Within MS2, ScMnCuPt intermetallic in F-43m is found to have a ΔHf of -0.5 eV per atom.

GaZrCN in R3m was studied in PBEsol, where its ΔHf equals -0.4 eV per atom.

Na2Li2CaP2 in R-3m was studied in vdW-DF-cx (remark: doubtful: it includes the strain energy of another functional's geometry), where its ΔHf equals -0.7 eV per atom.

Within HSE06, Pd4Al3 in Immm is found to have a ΔHf of -0.9 eV per atom.

Tl2SnPbS3 (thallium tin lead sulfide) in Cm was studied in PBEsol, where its ΔHf equals -0.4 eV per atom.

Within SG4, AgSbTe in C2/m is found to have a ΔHf of 0.0 eV per atom.

Zn3ScAlS6 (zinc scandium aluminum sulfide) in R3m was studied in HSE06+D3(BJ), where its ΔHf equals -1.2 eV per atom.

Within PBEsol, Sc2TiZn6 intermetallic in P6/mmm is found to have a ΔHf of -0.3 eV per atom.

CaNi2Ge2 (calcium nickel germanide) in I4/mmm was studied in SevenNet-l3i5 (machine-learned potential), where its ΔHf equals -0.6 eV per atom.

In2Al3P5 (indium aluminum phosphide) in I-4m2 was studied in PET-MAD-S 1.6 (machine-learned potential), where its ΔHf equals -0.6 eV per atom.

Within RPA@r2SCAN, Li2TlAsS4 in I-42m is found to have a ΔHf of -0.9 eV per atom.

Within LDA, In2Ga5P3As4 in R3m (remark: doubtful: it includes the strain energy of another functional's geometry) is found to have a ΔHf of -0.3 eV per atom.

Mo2Al intermetallic in P63/mmc was studied in HSE06, where its ΔHf equals 0.1 eV per atom.

Within PBEsol, CaPd2Pt2Ag intermetallic in Imm2 is found to have a ΔHf of -0.4 eV per atom.

MoRh6Sn intermetallic in P4/mmm was studied in HSE06, where its ΔHf equals -0.4 eV per atom.

Within PET-OMat-S (machine-learned potential), HfZrRuN3 in P3m1 is found to have a ΔHf of -1.1 eV per atom.

Li3YP2 in P-3m1 was studied in PET-OMAD-S (machine-learned potential), where its ΔHf equals -1.1 eV per atom.

Within optB86b-vdW, ZrNbVN3 (zirconium niobium vanadium nitride) in P-3m1 is found to have a ΔHf of -1.4 eV per atom.

Within HSE06, TiPt2In intermetallic in Fm-3m (remark: doubtful: it includes the strain energy of another functional's geometry) is found to have a ΔHf of -0.8 eV per atom.

YZnBC in P4/nmm was studied in HSE06, where its ΔHf equals -0.3 eV per atom.

Within rVV10, Te3Se5O18 in R3 is found to have a ΔHf of -0.7 eV per atom.

Hf4Se3S5 in P3m1 was studied in r2SCAN+rVV10 (remark: doubtful: it includes the strain energy of another functional's geometry), where its ΔHf equals -1.8 eV per atom.

AgAuZnCl4 (silver gold zinc chloride) in I-4 was studied in PBEsol, where its ΔHf equals -0.6 eV per atom.

AgHg2Ga in R3m was studied in PBEsol, where its ΔHf equals 0.0 eV per atom.

SrCaS2 (strontium calcium sulfide) in R-3m was studied in PBEsol, where its ΔHf equals -2.2 eV per atom.

CsKBi2O4 (cesium potassium bismuth oxide) in C2 was studied in WC (remark: doubtful: it includes the strain energy of another functional's geometry), where its ΔHf equals -1.3 eV per atom.

Within LDA, HfZrS4 in P-3m1 is found to have a ΔHf of -1.7 eV per atom.

Within HSE06, CaNiLiGa intermetallic in R3m is found to have a ΔHf of -0.3 eV per atom.

BiPTe2S in P2/m was studied in MS1 (remark: doubtful: it includes the strain energy of another functional's geometry), where its ΔHf equals 0.1 eV per atom.

Tl2SBr5Cl in I4mm was studied in PET-OMAD-S (machine-learned potential), where its ΔHf equals -0.5 eV per atom.

Within N12, Sr2Ir intermetallic in Fm-3m is found to have a ΔHf of 0.2 eV per atom.

Within r2SCAN, In3Al4SbAs6 in Cm is found to have a ΔHf of -0.5 eV per atom.